| Formula | System | Method | Remark | Result |
|---|---|---|---|---|
| clean Ge-terminated Si(001)-(2×1) | reaction SiH2Cl2(g) → SiHCl2* + H* (dissociative adsorption) at the two atoms of one dimer (bare Ge and bare Ge), 2.36 nm² cell | transition-state theory on HSE06-D3(BJ)//r2SCAN+rVV10 | r2SCAN+rVV10 missed its lab check on barriers | base-10 logarithm of the rate constant (s⁻¹) at 800 °C, with the adsorbed state as the initial state 9.2; base-10 logarithm of the rate constant (s⁻¹) at 1000 °C, with the adsorbed state as the initial state 9.6 |
| F-covered amorphous SiO2 (4.1 F atoms/nm²) | ligand transfer F* + Si(CH3)4 → CH3* + SiF(CH3)3, which hands CH3 to a top Si atom (originally bonded to 3 O and 1 F), 1.45 nm² cell | transition-state theory on ωB97M-V//r2SCAN+rVV10 with a CCSD(T) cluster correction | r2SCAN+rVV10 missed its lab check on barriers; one patch of a glass that a learned potential made | base-10 logarithm of the forward rate constant in s⁻¹ at 150 °C, with the adsorbed state as the initial state -21.6; base-10 logarithm of the forward rate constant in s⁻¹ at 250 °C, with the adsorbed state as the initial state -15.1; base-10 logarithm of the forward rate constant in s⁻¹ at 350 °C, with the adsorbed state as the initial state -10.8 |
| otherwise H-covered Si(001)-(2×1) with SB steps (rebonded) | reaction SiH3* + H* → SiH2* + H2(g) (elimination from an adsorbed fragment; the group's H leaves with the other site's H) at two neighbouring rebonded atoms at a step's foot (Si-SiH3 and Si-H), 4.73 nm² cell | transition-state theory on RPBE//r2SCAN+rVV10 | not checked against measurements | log10 k (k in s⁻¹) at 400 °C -8.6; log10 k (k in s⁻¹) at 600 °C -3.7; log10 k (k in s⁻¹) at 800 °C -0.7; log10 k (k in s⁻¹) at 1000 °C 1.5 |